{"compound": "Ac2ZnCrO6", "space_group": "P4/mmm, #123", "method": "r²SCAN+U", "electron mass (in the ab plane) [m_e]": 2.3}
{"compound": "Br2F5", "space_group": "P-1", "method": "r²SCAN+rVV10", "electron mass (at 16° from [110]) [m_e]": 12, "electron mass (at 7° from [1−10]) [m_e]": 17}
{"compound": "CsN2H5S2O6", "space_group": "P212121, #19", "method": "r²SCAN+rVV10", "electron mass (along a) [m_e]": 0.48, "electron mass (along b) [m_e]": 0.57, "electron mass (along c) [m_e]": 0.59}
{"compound": "SrY2Te4", "space_group": "Pnma, #62", "method": "r²SCAN+rVV10", "electron mass (along b) [m_e]": 0.24, "electron mass (along c) [m_e]": 0.76, "electron mass (along a) [m_e]": 1.2}